At the PET-OMat-S (machine-learned potential) level, TiBrCl (space group Imma, No. 74) shows a formation energy of -1.1 eV per atom. At the PET-OMAD-S (machine-learned potential) level, ordered TiSi0.5Ge0.5 (space group Pmmm, No. 47) (-0.5% biaxial strain in the (001) plane) shows an energy relative to the unstrained cell of 0.571 meV/atom and a mean in-plane stress, positive in tension of -1.251 GPa. At the HSE06@PBE level, Al2YLaO6 (space group I-42m, No. 121) (-1.5% biaxial strain in the (001) plane) shows a calculated band gap of 5.3 eV. At the DFT-r2SCAN level, Sb (space group Pm-3m) shows a density of states within about 0.4 eV of the Fermi level of 0.488 states/eV per atom. According to optB88-vdW, NiAs-type titanium(II) sulfide (+1% uniaxial strain along [0001]) has a density of states within about 0.2 eV of the Fermi level of 0.593 states/eV per atom and a mean Fermi velocity of 2.605 10⁵ m/s. At the DFT-r2SCAN level, Pb2ZrRuO6 (space group Fm-3m) (at 8 GPa) shows a density of states within about 0.2 eV of the Fermi level of 0.267 states/eV per atom, a spin polarisation near the Fermi level of -100 % and a largest spin moment on one atom of 1.094 μB. At the DFT-r2SCAN level, beta-tin(IV) nitride (remark: doubtful: it includes the strain energy of another functional's geometry) shows a formation energy of 0.2 eV per atom. At the DFT-r2SCAN level, AuScHg2 (space group Fm-3m) shows a volume of 20 Å³ per atom.